Q: What does HSE06+D3(BJ) give for a Ga substitutional on W (Ga_W) (site 1 of 3) in W3VS7Te in No. 156 (substitution level 1/12) (remark: doubtful: it includes the strain energy of another functional's geometry)?
A: The substitution energy is 4.68 eV.

Task: estimate the TPSS result for the (010) surface of Ga3Al2P5 in Imm2 (9.6 Å film).
Answer: electron affinity 4.51 eV

Task: estimate the r2SCAN result for a neutral As vacancy (site 2 of 6) in InGaAl4As6 in Cm (36-atom cell).
Answer: mean outward shift of the defect site's first shell of neighbours -0.239 Å and largest shift of a host atom 0.955 Å

Task: estimate the r2SCAN result for a (001) film of CrP4 (about 11 Å thick, with Sb for the outermost P).
Answer: computed band gap 0.00 eV